Calculated properties

Crystal	Symmetry	System	Functional	Theoretical Eg [eV]
In4SrBaO8	P-31m, No. 162	-	RS-DDH	3.6
Al4LaY	F-43m, No. 216	same cell size and shape as YScAl4	SOGGA	0.0
BeRb2O2	I4/mmm, No. 139	same cell size and shape as K2BeO2	evGW@r²SCAN	6.1
Ba2SiS4	P21/m, No. 11	-	HSE06 hybrid DFT	4.1